Q: What does transition-state theory on HSE06-D3(BJ)//r2SCAN+rVV10 with a CCSD(T) cluster correction give for the reaction O-B(NMe2)2* + H2O → O-B(NMe2)(OH)* + HNMe2 (co-reactant's ligand exchange; following O-H* + B(NMe2)3 → O-B(NMe2)2* + HNMe2; the grafted B is bonded to one O of the surface) on (101) face of α-cristobalite (SiO2) bearing 4.9 single silanols (≡Si–OH) per square nanometre (calculated in a cell of 1.63 square nanometers) (remark: r2SCAN+rVV10 missed its lab check on barriers; a lower path may exist)?
A: The base-10 logarithm of the forward reaction rate (s⁻¹ per vacant site) for the gaseous reactant at 1 Torr and 100 °C is -2.8, the base-10 logarithm of the forward reaction rate (s⁻¹ per vacant site) for the gaseous reactant at 1 Torr and 200 °C is -1.8, the base-10 logarithm of the forward reaction rate (s⁻¹ per vacant site) for the gaseous reactant at 1 Torr and 300 °C is -1.2, the base-10 logarithm of the forward reaction rate (s⁻¹ per vacant site) for the gaseous reactant at 1 Torr and 400 °C is -0.8, the base-10 log of the elementary-step rate constant, in s⁻¹, from the adsorbed initial state at 100 °C is -0.7 and the base-10 log of the elementary-step rate constant, in s⁻¹, from the adsorbed initial state at 200 °C is 2.1.

Task: estimate the transition-state theory on r2SCAN+rVV10 result for the etch step (*Ge)GeH2(OH) + HCl(g) → *GeH + GeH2Cl(OH)(g) (HCl breaking the last Ge-Ge back bond) on (111) surface of germanium with every outermost atom terminated by a single hydrogen atom (computational cell spanning 1.25 nm² in the surface plane) (remark: this method missed its lab check on barriers).
Answer: base-10 logarithm of the reaction rate in s⁻¹ per unoccupied site, starting from the gaseous reactant at 1 Torr and 25 °C -16.6, base-10 logarithm of the reaction rate in s⁻¹ per unoccupied site, starting from the gaseous reactant at 1 Torr and 250 °C -8.3, base-10 logarithm of the reaction rate in s⁻¹ per unoccupied site, starting from the gaseous reactant at 1 Torr and 600 °C -3.8, log base 10 of the per-second reaction rate constant of the adsorbed species at 25 °C -13.4, log base 10 of the per-second reaction rate constant of the adsorbed species at 250 °C -2.5 and log base 10 of the per-second reaction rate constant of the adsorbed species at 600 °C 3.3